{"formula": "B1 zirconium carbide", "case": "-1.5% equibiaxial strain in (001)", "xc": "PET-OMAD-S (machine-learned potential)", "strain energy [meV atom⁻¹]": 10.16, "average of the two in-plane principal stresses (tension taken as positive) [GPa]": -8.666}
{"formula": "hawleyite (cadmium sulphide)", "case": "[111] axis strained by +3.6%, remaining dimensions unchanged", "xc": "PBE+D4", "strain energy [meV atom⁻¹]": 9.217, "uniaxial stress (+ tensile, − compressive) [GPa]": 3.207}
{"formula": "ordered Mg0.5Zn0.5O", "sg": "No. 187", "case": "-2% equibiaxial strain in (0001)", "xc": "PET-MAD-S 1.6 (machine-learned potential)", "strain energy [meV atom⁻¹]": 7.413, "average of the two in-plane principal stresses (tension taken as positive) [GPa]": -5.602}
{"formula": "Na2Te (sodium telluride)", "sg": "No. 225", "case": "uniaxially strained by +1.6% along [110]", "xc": "PET-OMat-S (machine-learned potential)", "strain energy [meV atom⁻¹]": 0.680, "uniaxial stress (+ tensile, − compressive) [GPa]": 0.409}
{"formula": "ordered In0.5Al0.5P0.5As0.5", "sg": "No. 25", "case": "-1.5% biaxial (001) strain at constant perpendicular cell length", "xc": "PET-OMAD-S (machine-learned potential)", "strain energy [meV atom⁻¹]": 5.217, "average of the two in-plane principal stresses (tension taken as positive) [GPa]": -2.394}
{"formula": "NaNO2", "sg": "Imm2", "case": "-1% biaxial strain in the (010) plane", "xc": "DFT-r2SCAN", "strain energy [meV atom⁻¹]": 0.721, "average of the two in-plane principal stresses (tension taken as positive) [GPa]": -0.601}
{"formula": "D022 TaAl3", "sg": "I4/mmm", "case": "-3.6% biaxial strain in the (110) plane", "xc": "EAM (force field)", "strain energy [meV atom⁻¹]": 29.84, "average of the two in-plane principal stresses (tension taken as positive) [GPa]": -8.113}
{"formula": "hexagonal lanthana", "sg": "No. 164", "case": "[11-20] axis strained by +1%, remaining dimensions unchanged", "xc": "PET-MAD-S 1.6 (machine-learned potential)", "strain energy [meV atom⁻¹]": 0.969, "uniaxial stress (+ tensile, − compressive) [GPa]": 1.874}
{"formula": "zinc-blende ZnS", "sg": "No. 216", "case": "-1.2% equibiaxial strain in (001)", "xc": "DFT-r2SCAN", "strain energy [meV atom⁻¹]": 1.588, "average of the two in-plane principal stresses (tension taken as positive) [GPa]": -1.139}
{"formula": "Ruddlesden-Popper Sr2TiO4", "sg": "I4/mmm", "case": "-1.5% uniaxial strain along [001]", "xc": "rigid-ion Morse (force field)", "strain energy [meV atom⁻¹]": 1.474, "uniaxial stress (+ tensile, − compressive) [GPa]": -2.300}
{"formula": "B3N2As", "sg": "No. 119", "case": "uniaxially strained by -3% along [100]", "xc": "PET-MAD-S 1.6+D3(BJ) (machine-learned potential)", "strain energy [meV atom⁻¹]": 8.995, "uniaxial stress (+ tensile, − compressive) [GPa]": -11.81}
{"formula": "ScAlN2", "sg": "P-4m2", "case": "-2.4% biaxial strain in the (001) plane, other dimensions held", "xc": "PET-MAD-S 1.6+D3(BJ) (machine-learned potential)", "strain energy [meV atom⁻¹]": 16.90, "average of the two in-plane principal stresses (tension taken as positive) [GPa]": -9.710}